First-principles data

Q: What does DFT (r2SCAN) give for Sn<sub>3</sub>In<sub>3</sub>Cu<sub>4</sub> in P3m1?
A: The density is 7.871 g cm⁻³, the mean distance to the closest neighbouring atom is 2.616 angstrom, the length of lattice vector a is 4.298 angstrom, the c-axis length is 12.59 angstrom and the mean Cu-site bond distance (CN = 8) is 2.706 angstrom.

Task: estimate the DFT (r2SCAN) result for ZrSiC<sub>2</sub> in P3m1 (-1.5% biaxial strain in the (0001) plane).
Answer: length of lattice vector a 3.305 angstrom, c-axis length 27.74 angstrom, density 4.535 g cm⁻³, mean distance to the closest neighbouring atom 1.960 angstrom, smallest first-neighbour distance of silicon 1.850 angstrom and distance from Si to its farthest first-shell neighbor 1.991 angstrom